Computed values

Q: What does SevenNet-l3i5 (machine-learned potential) give for CoRhPtAl4 in C2/m?
A: The E_mix (ref. Co2PtAl4 and Rh2PtAl4, both R-3m) is -0.475 meV atom⁻¹.